Simulation summary

Compound	Space group	Case	Method	Remark	Result
cubic Sc2O3	-	-	GGA-PBE	doubtful	hole conductivity effective mass (directional harmonic mean) 1.660 m_e
Cs2NiO2	I4/mmm	-	GGA-PBEsol	doubtful	hole conductivity effective mass (directional harmonic mean) 2.765 m_e
Sn2PO4Cl	Ama2, no. 40	+1.6% biaxial strain parallel to (001), zero out-of-plane strain	GGA-PBEsol	-	hole conductivity effective mass (directional harmonic mean) 0.696 m_e; elastic strain energy 1.874 meV atom⁻¹; mean biaxial stress (tension positive) 1.379 GPa
ordered Ba0.5Ca0.5TiO3	P4mm, no. 99	-	GGA-PBEsol	-	hole conductivity effective mass (directional harmonic mean) 1.407 m_e
Ni3Pd3Rb4S8	C2, no. 5	-	PW91+U	-	hole conductivity effective mass (directional harmonic mean) 2.521 m_e
Pb3Ti2SnO9	Pm	+2.25% biaxial strain in the (001) plane	LDA+U	-	hole conductivity effective mass (directional harmonic mean) 0.630 m_e
Zr2BiLiSe6	Pmm2, no. 25	at 0.5 gigapascals	GGA-PBEsol	-	hole conductivity effective mass (directional harmonic mean) 0.642 m_e
ordered Sn0.2Ge0.8Se0.2Te0.8	R3m, no. 160	biaxial ε∥ = +1.2%, (0001) plane	rVV10	doubtful	hole conductivity effective mass (directional harmonic mean) 0.264 m_e
SrLi4Se2F2	P4/mmm, no. 123	-	PBE+D3(BJ)	-	hole conductivity effective mass (directional harmonic mean) 0.393 m_e
Sc2SeTe2	R3m, no. 160	-	DFT-LDA	-	hole conductivity effective mass (directional harmonic mean) 0.240 m_e; G_VRH 23.39 GPa; Hill Young's modulus EH 58.45 GPa; C11 92.12 GPa; C12 24.63 GPa
WSSe	P-3m1, no. 164	biaxial ε∥ = +2%, (0001) plane	GFN1-xTB (tight binding)	-	hole conductivity effective mass (directional harmonic mean) 0.688 m_e; elastic strain energy 9.438 meV atom⁻¹; mean biaxial stress (tension positive) 4.079 GPa
ordered SrHf0.5Ti0.5O3	Pmm2, no. 25	-	revPBE	doubtful	hole conductivity effective mass (directional harmonic mean) 1.348 m_e
BiLi6As	P4/mmm, no. 123	-	GGA-PBE	-	hole conductivity effective mass (directional harmonic mean) 0.269 m_e; G_VRH 25.97 GPa; Hill Young's modulus EH 61.64 GPa; C11 83.88 GPa; C12 -10.71 GPa
B3PAs2	Imm2	-	r²SCAN	-	hole conductivity effective mass (directional harmonic mean) 0.244 m_e
ordered Cd0.75Zn0.25Te0.5Se0.5	Cmm2, no. 35	biaxial ε∥ = +1%, (010) plane	DFT-LDA	doubtful: the gap is so narrow that the bands may be inverted	hole conductivity effective mass (directional harmonic mean) 0.072 m_e
rutile HfO2	P42/mnm	-	r²SCAN	-	hole conductivity effective mass (directional harmonic mean) 2.069 m_e
Al2LuLaO6	R32, no. 155	-	GGA-PBE	-	hole conductivity effective mass (directional harmonic mean) 0.943 m_e
ordered ZnS0.25Se0.5Te0.25	P3m1, no. 156	biaxial ε∥ = +0.8%, (0001) plane	PBEsol+D3(BJ)	-	hole conductivity effective mass (directional harmonic mean) 0.273 m_e; elastic strain energy 0.896 meV atom⁻¹; mean biaxial stress (tension positive) 1.038 GPa
ordered Ge0.5Si0.5CrSe3	R3, no. 146	-	r2SCAN+rVV10	doubtful	hole conductivity effective mass (directional harmonic mean) 2.689 m_e
Ga5ScN6	Cm, no. 8	-	GGA-PBEsol	-	hole conductivity effective mass (directional harmonic mean) 1.240 m_e
ordered MgS0.25Se0.25Te0.5	P3m1, no. 156	-	DFT-LDA	-	hole conductivity effective mass (directional harmonic mean) 0.499 m_e
ordered PbZr0.5Ti0.5O3	Imm2, no. 44	-	GGA-PBE	-	hole conductivity effective mass (directional harmonic mean) 0.548 m_e
Mg6S5Te	P3m1	-	GGA-PBEsol	-	hole conductivity effective mass (directional harmonic mean) 0.450 m_e
ordered MgS0.5Se0.5	P4/mmm, no. 123	-	GGA-PBE	-	hole conductivity effective mass (directional harmonic mean) 0.405 m_e
TaLi2SbO6	R3, no. 146	-	DFT-LDA	-	hole conductivity effective mass (directional harmonic mean) 1.868 m_e; G_VRH 107.8 GPa; Hill Young's modulus EH 261.1 GPa; C11 271.1 GPa; C12 53.96 GPa
In6GaAlN8	P3m1	+3% biaxial strain in the (0001) plane, other dimensions held	DFT-LDA	doubtful: the gap is so narrow that the bands may be inverted	hole conductivity effective mass (directional harmonic mean) 1.100 m_e
ScCuCl4	P2/m, no. 10	at the lattice parameters of CuInCl4	DFT-LDA	doubtful	hole conductivity effective mass (directional harmonic mean) 2.080 m_e
corundum-type Ga2O3	-	+3% biaxial strain parallel to (0001), zero out-of-plane strain	optB88-vdW	-	hole conductivity effective mass (directional harmonic mean) 1.558 m_e
VSiO4	I41md, no. 109	-	GGA-PBEsol	doubtful	hole conductivity effective mass (directional harmonic mean) 6.742 m_e; largest on-site spin moment 0.761 μB
ordered Ga0.5Al0.5P	P3m1, no. 156	under uniaxial strain of -0.5% in the [0001] direction	r²SCAN	-	hole conductivity effective mass (directional harmonic mean) 0.350 m_e; elastic strain energy 0.284 meV atom⁻¹; longitudinal stress in uniaxial tension (+) or compression (−) -0.898 GPa
MgPb4SSe4	I4mm	-	GGA-PBE	-	hole conductivity effective mass (directional harmonic mean) 0.276 m_e
ZrNBr	-	2D sheet, +2% in-plane biaxial strain	RPBE	-	hole conductivity effective mass (directional harmonic mean) 1.879 m_e; elastic strain energy 8.259 meV atom⁻¹; mean in-plane stress (σxx + σyy)/2 (negative in compression) 3.352 N/m